DFT results

Q: What does EAM (force field) give for TaTiPt10 [C2/m]?
A: The lowest optical phonon at the zone centre (negative if imaginary) is 43.66 cm⁻¹.